Computed values

NdNiO2 in P4/mmm, No. 123
functional: optPBE-vdW
magnetic moment: 0.8 μB/atom

Cs2CuNiCl6 in P-3m1, No. 164, in the Rb2CuNiCl6 lattice
functional: WC
magnetic moment: 0.1 μB/atom